Compound; Symmetry; Case; Method; Work function [eV]
W3GeSi5; Fmm2; (010) surface, 20.5 Å film; PBEsol; 4.4